Relaxed structures from a DFT study of these cases:
- a Si vacancy with added 2 H near the interface of SiO2 on Si(001) (model 2)
- a Si vacancy near the interface of SiO2 on Si(001) (model 2)

They can include metastable forms and reference structures, such as a clean host or a free molecule. Learned potentials proposed many of the starting structures, and made any amorphous part.

A periodic cell (H8O84Si166, charge -2), relaxed in r2SCAN:
258
Lattice="12.1738 0 0 0 12.1738 0 0.0833 -0.0539 29.9199" pbc="T T T"
H 12.103 8.18 0.051
Si 9.057 6.94 0.204
Si 7.016 10.743 0.551
Si 4.1 5.246 0.673
O 7.847 7.93 0.66
Si 0.929 0.405 0.826
O 8.593 5.559 0.909
H 3.521 1.239 1.096
Si 10.056 3.008 1.098
O 3.86 6.798 1.057
Si 11.153 7.749 1.093
O 2.038 11.413 1.135
Si 4.908 1.76 1.221
Si 0.02 4.091 1.232
Si 10.902 11.64 1.261
O 2.989 9.1 1.874
Si 7.315 8.834 1.951
Si 6.138 0.051 2.224
Si 8.731 4.592 2.234
Si 1.135 2.327 2.308
Si 4.735 3.758 2.374
Si 3.54 7.652 2.419
Si 9.916 1.148 2.487
Si 12.054 6.067 2.467
Si 10.986 9.651 2.467
Si 2.508 10.56 2.456
Si 6.741 4.272 3.537
Si 5.587 7.997 3.512
Si 7.926 0.655 3.644
Si 9.028 9.183 3.63
Si 4.342 11.495 3.622
Si 2.96 2.998 3.69
Si 1.798 6.676 3.709
Si 10.269 5.46 3.82
Si 0.634 10.216 3.831
Si 11.644 1.808 3.883
Si 6.132 6.123 4.902
Si 3.679 1.159 4.991
Si 7.311 2.477 4.993
Si 4.938 9.711 5.02
Si 8.492 10.99 5.029
Si 2.395 4.835 5.056
Si 9.649 7.346 5.056
Si 0.05 12.1 5.139
Si 10.969 3.658 5.16
Si 1.222 8.427 5.177
Si 4.294 5.473 6.318
Si 1.895 0.553 6.435
Si 5.494 1.823 6.364
Si 9.115 3.033 6.434
Si 7.864 6.697 6.413
Si 3.106 9.087 6.414
Si 6.704 10.351 6.415
Si 10.338 11.533 6.421
Si 0.62 4.264 6.491
Si 11.51 7.877 6.454
Si 4.887 3.654 7.731
Si 6.102 0.004 7.755
Si 9.75 1.198 7.774
Si 1.257 2.396 7.783
Si 8.514 4.87 7.781
Si 12.159 6.079 7.835
Si 3.683 7.262 7.759
Si 7.287 8.524 7.778
Si 10.946 9.721 7.796
Si 2.486 10.909 7.793
Si 7.934 0.578 9.12
Si 11.594 1.783 9.14
Si 3.074 3.034 9.136
Si 6.696 4.248 9.137
Si 1.846 6.697 9.146
Si 5.472 7.906 9.14
Si 9.122 9.1 9.137
Si 0.627 10.307 9.135
Si 4.299 11.561 9.139
Si 10.336 5.452 9.171
Si 3.674 1.198 10.512
Si 7.301 2.386 10.475
Si 10.972 3.607 10.502
Si 2.462 4.862 10.496
Si 6.106 6.094 10.493
Si 9.77 7.305 10.515
Si 1.232 8.512 10.534
Si 4.867 9.734 10.505
Si 8.542 10.936 10.489
Si 0.031 12.121 10.514
Si 9.127 2.965 11.827
Si 0.625 4.263 11.846
Si 7.932 6.727 11.848
Si 6.71 10.354 11.83
Si 1.863 0.541 11.89
Si 5.496 1.801 11.886
Si 4.289 5.484 11.855
Si 11.594 7.869 11.92
Si 3.052 9.13 11.896
Si 10.381 11.479 11.875
Si 8.513 4.833 13.107
Si 9.725 1.123 13.199
Si 1.257 2.42 13.156
Si 4.933 3.665 13.215
Si 3.711 7.319 13.206
Si 7.387 8.603 13.211
Si 6.044 12.11 13.247
Si 0.105 6.073 13.271
Si 11.019 9.698 13.325
Si 2.437 10.903 13.349
Si 10.297 5.459 14.446
Si 11.588 1.802 14.463
Si 3.127 2.907 14.493
Si 5.577 7.932 14.502
Si 7.882 0.501 14.575
Si 6.754 4.31 14.57
Si 2.03 6.561 14.642
Si 9.171 9.158 14.693
Si 4.295 11.428 14.725
Si 0.621 10.303 14.787
H 2.801 3.988 15.454
Si 7.339 2.409 15.817
Si 10.799 3.576 15.76
Si 3.668 1.16 15.94
H 1.326 4.948 15.939
Si 6.383 6.245 15.889
Si 9.445 7.128 15.879
Si 12.134 0.125 16.004
Si 1.223 8.31 15.977
Si 4.9 9.541 16.092
Si 8.503 10.976 16.14
O 7.936 6.677 16.482
Si 4.151 6.127 16.725
Si 0.342 4.485 16.971
Si 11.504 7.327 17.12
Si 10.089 0.272 17.241
Si 5.512 1.965 17.156
Si 9.244 2.554 17.166
Si 1.77 0.912 17.308
Si 3.256 8.245 17.279
Si 6.758 9.994 17.527
O 11.978 5.863 17.708
O 5.234 3.377 17.908
O 5.984 0.925 18.319
H 2.1 12.011 18.277
Si 1.422 3.032 18.409
Si 4.189 4.509 18.421
O 11.365 8.221 18.476
O 9.067 3.353 18.624
O 2.836 3.703 18.86
O 3.033 8.583 18.894
Si 6.021 11.643 19.008
O 9.842 10.199 19.235
Si 7.324 8.438 19.329
O 8.868 7.844 19.381
Si 10.469 11.68 19.407
O 6.288 7.193 19.516
Si 10.251 8.677 19.523
O 4.536 11.363 19.625
O 0.52 2.924 19.768
O 4.814 5.035 19.838
O 12.043 11.669 19.869
Si 8.891 3.214 20.224
O 7.058 11.721 20.265
Si 2.949 8.348 20.484
O 7.883 2.001 20.553
Si 5.346 6.37 20.551
H 7.167 9.253 20.557
O 9.651 0.116 20.677
O 2.324 0.03 20.805
O 10.328 2.918 20.902
O 1.447 7.921 20.928
Si 8.112 0.48 21.04
O 8.243 4.505 20.97
O 4.065 7.276 20.987
O 10.977 8.667 20.962
Si 3.652 11.273 20.965
Si 11.909 2.763 21.153
O 3.236 9.744 21.242
Si 0.745 12.11 21.166
Si 12.202 7.914 21.696
O 0.159 1.322 21.754
O 11.718 6.376 21.782
O 6.211 5.902 21.861
O 4.549 11.739 22.226
O 0.127 3.853 22.27
Si 7.296 4.766 22.267
O 0.648 10.998 22.315
H 7.924 0.336 22.488
O 6.585 3.377 22.744
Si 11.988 5.283 22.922
O 0.115 8.626 23.166
O 8.181 5.237 23.558
Si 12.211 10.199 23.555
O 1.109 5.786 23.728
Si 4.576 0.01 23.767
O 4.932 1.579 23.779
O 10.694 10.731 23.787
O 10.764 5.291 23.965
Si 6.096 2.635 24.097
O 3.119 11.905 24.417
Si 9.373 4.796 24.572
O 5.688 11.401 24.629
O 9.495 3.18 24.694
O 8.187 10.64 24.77
O 7.297 1.839 24.858
O 0.941 10.478 24.881
O 3.211 5.212 25.008
O 5.575 6.366 24.954
O 6.298 8.884 24.953
Si 9.71 11.095 25.017
O 5.48 3.758 25.072
O 9.649 0.539 25.211
Si 1.626 5.4 25.19
Si 6.707 10.396 25.35
Si 8.815 1.916 25.433
Si 4.72 5.101 25.492
Si 2.365 10.97 25.489
O 0.951 3.974 25.613
Si 6.023 7.607 25.884
O 3.295 9.703 25.881
O 9.169 5.465 26.041
O 1.268 6.62 26.201
O 10.286 10.185 26.223
O 2.902 2.465 26.552
O 7.358 7.249 26.72
O 0.441 1.554 26.821
Si 1.365 2.911 26.773
O 4.838 7.912 26.94
O 2.136 11.752 26.883
O 8.793 2.236 27.014
O 6.657 10.537 26.98
O 4.708 5.159 27.11
H 3.611 2.64 27.182
Si 8.259 6.022 27.261
Si 3.713 9.005 27.291
O 12 8.502 27.488
Si 1.075 7.431 27.594
Si 11.108 9.875 27.57
Si 0.891 0.228 27.677
O 7.283 4.809 27.738
O 11.991 11.208 27.846
O 2.406 8.304 27.934
O 5.409 2.915 28.073
O 1.132 3.694 28.149
Si 5.75 4.507 28.146
O 5.502 0.298 28.259
O 4.401 10.066 28.315
Si 5.826 10.869 28.366
O 9.265 0.15 28.492
Si 8.877 1.724 28.532
O 9.136 6.582 28.507
O 0.906 6.276 28.733
O 9.986 9.787 28.757
Si 5.855 1.678 29.043
O 1.265 0.738 29.168
O 7.45 1.842 29.274
Si 1.3 4.785 29.311
O 9.882 2.642 29.399
O 5.48 5.127 29.602
Si 9.378 11.095 29.591
O 2.877 4.727 29.743

A periodic cell (H8O84Si166), relaxed in r2SCAN:
258
Lattice="12.1738 0 0 0 12.1738 0 0.0833 -0.0539 29.9199" pbc="T T T"
H 12.134 8.184 0.048
Si 9.071 6.936 0.184
Si 7.028 10.742 0.541
Si 4.128 5.252 0.667
O 7.864 7.923 0.659
Si 0.95 0.398 0.821
O 8.618 5.561 0.911
H 3.546 1.23 1.124
Si 10.071 2.998 1.087
O 3.914 6.806 1.06
Si 11.172 7.745 1.074
Si 4.932 1.759 1.22
Si 0.035 4.083 1.214
O 2.065 11.418 1.15
Si 10.919 11.634 1.252
Si 7.333 8.833 1.938
O 3.012 9.095 1.89
Si 6.162 0.049 2.218
Si 8.749 4.585 2.223
Si 1.15 2.325 2.297
Si 4.756 3.757 2.369
Si 12.071 6.061 2.45
Si 3.568 7.646 2.418
Si 9.937 1.14 2.482
Si 11.008 9.643 2.457
Si 2.534 10.557 2.461
Si 6.759 4.265 3.536
Si 5.613 7.992 3.516
Si 7.948 0.651 3.642
Si 9.051 9.18 3.621
Si 4.377 11.485 3.628
Si 2.977 2.994 3.679
Si 1.816 6.663 3.693
Si 10.293 5.451 3.812
Si 0.652 10.21 3.825
Si 11.665 1.8 3.876
Si 6.155 6.115 4.904
Si 3.697 1.154 4.982
Si 7.33 2.47 4.995
Si 2.412 4.827 5.047
Si 9.662 7.338 5.043
Si 4.974 9.701 5.033
Si 8.516 10.983 5.026
Si 0.069 12.094 5.132
Si 10.993 3.649 5.152
Si 1.246 8.416 5.162
Si 4.312 5.463 6.309
Si 1.914 0.547 6.426
Si 5.509 1.816 6.356
Si 9.138 3.029 6.428
Si 7.887 6.689 6.412
Si 11.529 7.869 6.431
Si 3.127 9.076 6.405
Si 6.745 10.337 6.429
Si 10.361 11.529 6.414
Si 0.64 4.256 6.483
Si 6.121 -0.003 7.746
Si 4.904 3.646 7.723
Si 3.704 7.253 7.748
Si 9.772 1.194 7.768
Si 1.274 2.388 7.776
Si 8.534 4.864 7.778
Si 12.172 6.072 7.819
Si 7.332 8.503 7.8
Si 10.967 9.707 7.783
Si 2.505 10.898 7.78
Si 7.952 0.577 9.105
Si 11.617 1.775 9.137
Si 3.09 3.025 9.126
Si 6.713 4.239 9.127
Si 1.861 6.688 9.129
Si 5.491 7.896 9.134
Si 0.643 10.301 9.121
Si 4.314 11.551 9.128
Si 10.36 5.442 9.171
Si 9.178 9.076 9.168
Si 3.685 1.185 10.497
Si 7.317 2.379 10.464
Si 10.989 3.599 10.5
Si 2.47 4.858 10.481
Si 6.124 6.085 10.484
Si 1.248 8.5 10.518
Si 4.889 9.73 10.494
Si 8.562 10.933 10.473
Si 0.043 12.108 10.504
Si 9.825 7.269 10.563
Si 9.143 2.953 11.816
Si 4.301 5.473 11.839
Si 7.945 6.72 11.846
Si 6.728 10.364 11.81
Si 1.872 0.528 11.873
Si 5.508 1.784 11.86
Si 0.649 4.244 11.851
Si 3.055 9.147 11.867
Si 10.389 11.474 11.863
Si 11.673 7.848 11.98
Si 1.258 2.392 13.146
Si 8.53 4.825 13.09
Si 9.733 1.113 13.194
Si 4.926 3.64 13.185
Si 3.744 7.333 13.17
Si 7.414 8.618 13.182
Si 6.054 12.109 13.234
Si 11.007 9.693 13.323
Si 2.437 10.902 13.338
Si 0.186 6.004 13.365
Si 11.592 1.783 14.46
Si 3.129 2.88 14.477
Si 6.759 4.265 14.532
Si 10.294 5.438 14.474
Si 5.588 8.001 14.456
Si 7.887 0.496 14.568
Si 2.154 6.664 14.747
Si 9.156 9.163 14.7
Si 4.293 11.437 14.703
Si 0.595 10.329 14.761
H 2.79 3.965 15.432
Si 7.337 2.389 15.823
Si 10.787 3.545 15.76
Si 6.311 6.228 15.76
Si 3.649 1.143 15.938
Si 9.366 7.114 15.872
Si 12.113 0.114 16.013
H 1.306 4.946 15.976
Si 1.143 8.369 16.029
Si 4.877 9.569 16.079
Si 8.484 10.98 16.144
O 7.826 6.661 16.42
Si 3.949 6.17 16.669
Si 0.308 4.471 16.981
Si 5.485 1.972 17.139
Si 9.238 2.539 17.183
Si 11.418 7.304 17.157
Si 10.073 0.255 17.259
Si 1.753 0.875 17.309
Si 3.176 8.335 17.297
Si 6.723 10.033 17.532
O 11.921 5.841 17.709
O 5.18 3.44 17.774
H 2.096 11.977 18.276
O 5.922 0.988 18.359
Si 1.381 2.986 18.405
Si 4.1 4.497 18.355
O 11.3 8.19 18.508
O 9.068 3.352 18.623
O 2.806 3.643 18.84
O 3.065 8.619 18.912
Si 5.984 11.687 19.017
O 9.812 10.199 19.238
Si 7.264 8.469 19.34
O 8.8 7.862 19.393
Si 10.451 11.672 19.433
O 6.208 7.231 19.465
Si 10.194 8.676 19.558
O 4.51 11.37 19.625
O 0.465 2.896 19.742
O 4.745 5.103 19.711
O 12.026 11.663 19.874
Si 8.877 3.215 20.228
O 7.047 11.73 20.245
O 7.865 2 20.533
Si 5.295 6.383 20.515
Si 2.926 8.373 20.508
H 7.089 9.27 20.571
O 9.63 0.116 20.691
O 2.306 0.032 20.799
O 10.305 2.913 20.914
O 8.219 4.509 20.95
O 1.406 7.977 20.89
Si 8.089 0.487 21.046
O 4.016 7.268 20.989
O 10.925 8.663 20.988
Si 3.641 11.29 20.982
Si 11.886 2.755 21.158
Si 0.731 12.104 21.178
O 3.24 9.757 21.267
Si 12.178 7.924 21.699
O 0.143 1.318 21.755
O 6.166 5.871 21.793
O 11.734 6.376 21.754
O 0.133 3.86 22.243
Si 7.267 4.762 22.249
O 4.551 11.77 22.22
O 0.641 10.987 22.316
H 7.885 0.344 22.489
O 6.564 3.372 22.729
Si 11.982 5.286 22.905
O 0.105 8.623 23.168
O 8.149 5.251 23.532
Si 12.203 10.196 23.566
O 1.094 5.785 23.725
Si 4.57 0.02 23.774
O 4.913 1.59 23.791
O 10.688 10.732 23.785
O 10.734 5.293 23.914
Si 6.085 2.64 24.097
O 3.11 11.892 24.404
Si 9.349 4.807 24.543
O 5.686 11.409 24.625
O 9.471 3.191 24.669
O 8.184 10.645 24.771
O 7.287 1.841 24.851
O 5.559 6.377 24.946
O 6.289 8.891 24.95
O 0.937 10.472 24.886
O 3.2 5.206 25
Si 9.705 11.103 25.016
O 5.485 3.774 25.066
O 9.645 0.55 25.194
Si 1.617 5.399 25.186
Si 6.703 10.4 25.348
Si 8.808 1.924 25.419
Si 4.71 5.109 25.487
Si 2.364 10.965 25.489
O 0.935 3.977 25.614
Si 6.016 7.613 25.88
O 3.294 9.701 25.885
O 9.161 5.478 26.011
O 1.266 6.623 26.194
O 10.29 10.202 26.224
O 2.904 2.454 26.493
O 7.353 7.254 26.713
O 0.44 1.556 26.831
Si 1.374 2.905 26.756
O 4.837 7.912 26.945
O 2.139 11.755 26.878
O 8.8 2.241 27.003
O 6.652 10.54 26.98
H 3.616 2.607 27.124
O 4.702 5.16 27.106
Si 8.256 6.024 27.24
Si 3.71 9.001 27.295
O 11.998 8.499 27.486
Si 1.074 7.43 27.587
Si 11.114 9.877 27.565
Si 0.896 0.227 27.676
O 7.286 4.805 27.716
O 2.403 8.3 27.938
O 12 11.205 27.858
O 5.412 2.91 28.062
O 1.195 3.683 28.145
Si 5.754 4.504 28.127
O 5.495 0.293 28.269
O 4.397 10.062 28.323
Si 5.819 10.866 28.361
O 9.279 0.152 28.487
Si 8.883 1.724 28.517
O 9.136 6.574 28.494
O 0.906 6.268 28.724
O 9.992 9.783 28.756
Si 5.862 1.679 29.032
O 1.283 0.731 29.169
O 7.458 1.835 29.264
Si 1.321 4.785 29.297
O 9.886 2.639 29.395
O 5.498 5.115 29.593
Si 9.389 11.095 29.579
O 2.886 4.746 29.77

A periodic cell (H8O84Si166, charge -1, net moment 1 μB), relaxed in r2SCAN:
258
Lattice="12.1738 0 0 0 12.1738 0 0.0833 -0.0539 29.9199" pbc="T T T"
H 12.111 8.173 0.052
Si 9.062 6.94 0.205
Si 7.022 10.739 0.541
Si 4.106 5.24 0.666
O 7.844 7.923 0.659
Si 0.928 0.402 0.822
O 8.599 5.562 0.917
H 3.522 1.225 1.108
Si 10.057 3 1.092
O 3.86 6.792 1.054
Si 11.157 7.747 1.092
O 2.038 11.413 1.14
Si 4.907 1.752 1.22
Si 0.021 4.089 1.22
Si 10.903 11.636 1.26
Si 7.31 8.831 1.94
O 2.98 9.092 1.88
Si 6.139 0.044 2.215
Si 8.728 4.582 2.229
Si 1.129 2.327 2.302
Si 4.732 3.75 2.37
Si 3.535 7.642 2.414
Si 9.914 1.142 2.484
Si 12.05 6.06 2.464
Si 10.986 9.646 2.466
Si 2.506 10.555 2.455
Si 6.734 4.263 3.536
Si 5.581 7.991 3.508
Si 7.923 0.651 3.64
Si 9.024 9.178 3.622
Si 4.345 11.486 3.619
Si 2.953 2.996 3.684
Si 1.792 6.668 3.705
Si 10.266 5.448 3.819
Si 0.63 10.214 3.829
Si 11.641 1.803 3.879
Si 6.123 6.116 4.9
Si 3.672 1.153 4.982
Si 7.301 2.467 4.995
Si 9.631 7.337 5.045
Si 4.933 9.704 5.021
Si 8.484 10.982 5.024
Si 2.385 4.83 5.054
Si 0.043 12.097 5.134
Si 10.965 3.647 5.161
Si 1.216 8.422 5.171
Si 4.285 5.467 6.313
Si 1.888 0.552 6.426
Si 5.481 1.817 6.36
Si 9.105 3.024 6.43
Si 7.85 6.692 6.409
Si 11.494 7.872 6.433
Si 3.097 9.084 6.41
Si 6.697 10.349 6.414
Si 10.329 11.528 6.411
Si 0.612 4.259 6.489
Si 4.874 3.647 7.725
Si 6.087 -0.002 7.753
Si 9.73 1.183 7.769
Si 1.246 2.39 7.779
Si 8.494 4.862 7.771
Si 12.138 6.077 7.823
Si 3.672 7.259 7.751
Si 7.272 8.517 7.778
Si 10.934 9.71 7.783
Si 2.479 10.91 7.786
Si 7.911 0.581 9.124
Si 11.577 1.766 9.123
Si 3.062 3.024 9.13
Si 6.681 4.239 9.133
Si 1.83 6.695 9.131
Si 5.454 7.903 9.141
Si 9.106 9.106 9.131
Si 0.616 10.31 9.12
Si 4.284 11.563 9.144
Si 10.316 5.447 9.16
Si 3.662 1.196 10.52
Si 7.265 2.383 10.485
Si 10.942 3.588 10.474
Si 2.438 4.859 10.475
Si 6.082 6.084 10.485
Si 9.73 7.303 10.499
Si 1.229 8.515 10.52
Si 4.853 9.735 10.509
Si 8.524 10.936 10.493
Si 12.197 12.117 10.504
Si 9.105 2.957 11.815
Si 0.607 4.204 11.804
Si 4.275 5.444 11.843
Si 7.9 6.724 11.845
Si 6.686 10.367 11.838
Si 1.842 0.552 11.885
Si 5.46 1.825 11.913
Si 11.557 7.909 11.871
Si 3.037 9.142 11.908
Si 10.367 11.496 11.866
Si 8.47 4.822 13.092
Si 12.147 6.032 13.145
Si 9.716 1.131 13.207
Si 1.308 2.426 13.174
Si 3.694 7.279 13.183
Si 7.35 8.601 13.208
Si 4.802 3.642 13.274
Si 11.001 9.717 13.316
Si 6.022 12.127 13.256
Si 2.432 10.929 13.356
Si 11.606 1.807 14.43
Si 10.257 5.428 14.438
Si 1.806 6.684 14.42
Si 6.71 4.282 14.543
Si 5.537 7.945 14.517
Si 7.865 0.515 14.581
Si 2.944 3.23 14.652
Si 9.145 9.183 14.675
Si 0.606 10.333 14.785
Si 4.264 11.519 14.75
Si 7.364 2.431 15.834
Si 10.905 3.596 15.755
H 3.772 5.5 15.84
Si 9.462 7.15 15.835
Si 3.629 1.337 15.871
Si 6.452 6.241 15.859
Si 12.146 0.16 16.009
H 1.423 5.238 15.971
Si 1.186 8.309 15.976
Si 4.872 9.589 16.087
Si 8.495 10.989 16.143
O 7.959 6.697 16.455
Si 0.458 4.587 16.934
Si 4.393 6.151 17.047
Si 11.477 7.33 17.144
Si 10.098 0.282 17.243
Si 5.51 1.97 17.151
Si 9.303 2.597 17.162
Si 1.803 0.951 17.297
Si 3.249 8.256 17.274
Si 6.757 9.959 17.523
O 11.934 5.868 17.735
O 5.301 3.326 18.037
O 5.959 0.845 18.236
H 2.129 12.036 18.252
Si 1.464 3.072 18.384
O 11.318 8.255 18.468
O 9.089 3.396 18.612
Si 4.281 4.431 18.622
O 2.871 3.692 18.947
O 3.026 8.553 18.888
Si 6.023 11.606 18.995
Si 7.29 8.404 19.335
O 9.794 10.214 19.259
O 8.843 7.844 19.412
Si 10.459 11.684 19.413
O 6.262 7.137 19.506
Si 10.219 8.696 19.543
O 4.549 11.316 19.625
O 0.454 3.016 19.671
O 12.034 11.641 19.862
O 4.878 4.944 20.044
Si 8.89 3.247 20.212
O 7.072 11.734 20.235
O 7.875 2.028 20.506
Si 2.941 8.329 20.486
Si 5.373 6.36 20.634
H 7.082 9.223 20.553
O 9.652 0.154 20.671
O 2.333 0.011 20.764
O 10.318 2.944 20.904
O 1.436 7.901 20.908
Si 8.107 0.513 21.015
O 8.237 4.534 20.964
O 4.062 7.258 20.986
O 10.976 8.682 20.963
Si 3.654 11.253 20.959
Si 11.911 2.808 21.092
Si 0.755 12.121 21.135
O 3.225 9.725 21.237
O 0.198 1.367 21.657
Si 12.199 7.927 21.699
O 11.696 6.4 21.807
O 6.282 5.986 21.935
O 0.156 3.882 22.215
O 4.542 11.722 22.221
Si 7.334 4.796 22.294
O 0.655 11.058 22.327
H 7.903 0.382 22.462
O 6.597 3.415 22.749
Si 12.013 5.287 22.917
O 0.146 8.661 23.15
O 8.242 5.234 23.573
Si 12.229 10.23 23.554
O 4.96 1.577 23.742
O 1.146 5.785 23.709
Si 4.591 0.012 23.758
O 10.707 10.741 23.789
O 10.819 5.261 23.992
Si 6.111 2.64 24.087
O 3.14 11.922 24.427
Si 9.421 4.783 24.596
O 5.704 11.398 24.614
O 9.528 3.168 24.719
O 7.316 1.842 24.837
O 8.199 10.634 24.762
O 6.312 8.878 24.945
O 0.959 10.497 24.882
O 3.23 5.219 25.013
O 5.604 6.35 24.956
Si 9.719 11.09 25.02
O 5.482 3.741 25.079
O 9.656 0.532 25.229
Si 1.644 5.399 25.18
Si 6.718 10.391 25.339
Si 8.822 1.909 25.439
Si 4.738 5.095 25.497
Si 2.385 10.98 25.492
O 0.972 3.97 25.598
Si 6.045 7.6 25.878
O 3.312 9.708 25.875
O 9.205 5.459 26.058
O 1.269 6.613 26.191
O 10.295 10.174 26.222
O 2.916 2.458 26.549
O 7.381 7.247 26.715
O 0.454 1.551 26.814
Si 1.379 2.907 26.761
O 4.854 7.906 26.929
O 2.152 11.75 26.893
O 8.768 2.227 27.021
O 6.664 10.536 26.971
O 4.724 5.155 27.114
H 3.625 2.644 27.175
Si 8.279 6.021 27.263
Si 3.727 8.997 27.28
O 12.013 8.498 27.489
Si 1.087 7.426 27.583
Si 11.12 9.87 27.566
Si 0.899 0.226 27.673
O 7.301 4.811 27.745
O 11.999 11.206 27.843
O 2.421 8.294 27.92
O 5.432 2.912 28.076
O 1.141 3.692 28.138
Si 5.769 4.505 28.148
O 5.505 0.292 28.261
O 4.412 10.054 28.312
Si 5.831 10.864 28.354
O 9.275 0.144 28.492
Si 8.874 1.714 28.535
O 9.15 6.583 28.513
O 0.92 6.274 28.729
O 9.999 9.78 28.757
Si 5.861 1.671 29.043
O 1.264 0.738 29.169
O 7.455 1.819 29.296
Si 1.309 4.782 29.299
O 9.879 2.638 29.398
O 5.491 5.121 29.607
Si 9.386 11.087 29.585
O 2.882 4.715 29.744
